Simulation summary

BaCaTi2O6 (space group Amm2), +2% biaxial strain in the (001) plane by GGA-PBE => CBM effective mass 0.88 m_e